{"formula": "PtCu6Ag", "sg": "P4/mmm, no. 123", "xc": "DFT-r2SCAN", "field gradient Vzz (Pt) [×10²¹ V/m²]": -0.69, "field gradient's asymmetry (Pt)": 0.00}
{"formula": "Ti0.8Hf0.2O2 gate dielectric on WS2 monolayer", "xc": "r2SCAN with hybrid band edges", "remark": "a learned potential made the glass; this method failed its lab check", "electron barrier [eV]": 0.119}
{"formula": "La4Ag3In2", "sg": "C2/m, no. 12", "xc": "DFT-r2SCAN", "Curie Weiss temperature [K]": 108}
{"formula": "SmOsSi3", "sg": "I4mm, no. 107", "xc": "DFT-r2SCAN", "field gradient Vzz (Os) [×10²¹ V/m²]": -6.76, "field gradient's asymmetry (Os)": 0.00, "quadrupole coupling size (Os) [MHz]": 141, "highest NQR line (Os) [MHz]": 70.3}